DFT results

Crystal & Functional & Remark & Segregation energy relative to the most stable site in bulk Mo (negative = favourable) [eV] \\
\hline
Al diffusion along the Σ5 (001) twist grain boundary in bcc Mo & DFT-r2SCAN & this method missed its lab check & -0.28 \\